1. tetragonal Ge4Si (No. 141), neutral vacancy on the Ge sublattice (V_Ge) (next to 4 Ge), 50-atom cell, Si-rich: LDA (remark: doubtful: it includes the strain energy of another functional's geometry) formation energy 2.79 eV
2. Sc3FeGa3Sn2 (P-62m), neutral Ga-on-Sc antisite, 27-atom cell, from the pure elements: r2SCAN+rVV10 formation energy 2.41 eV
3. tetragonal MgMoPt6 (No. 123), neutral antisite Mg on the Pt sublattice (Mg_Pt) (next to 4 Mo and 8 Pt), 32-atom cell, from the pure elements: LDA formation energy -0.23 eV
4. Sn2GeSe3 (P3m1), neutral Se-on-Sn antisite (site 2 of 2), 24-atom cell, from the pure elements: PET-OMat-S (machine-learned potential) formation energy 1.74 eV
5. hexagonal Mn4AuSiC2 (No. 187), neutral antisite Si on the Au sublattice (Si_Au), 32-atom cell, from the pure elements: PBEsol formation energy -0.28 eV
6. rhombohedral Rb3BiF6 (No. 146), neutral vacancy on the Rb sublattice (V_Rb) (site 2 of 3), 30-atom cell, from the pure elements: PBEsol formation energy 4.64 eV
7. NaLi2BiBr6 (R3), neutral Na vacancy, 40-atom cell, from the pure elements: r2SCAN formation energy 4.47 eV
8. rhombohedral Ba2TlNbO6 (No. 148), neutral vacancy on the Nb sublattice (V_Nb), 40-atom cell, from the pure elements: r2SCAN+rVV10 formation energy 17.84 eV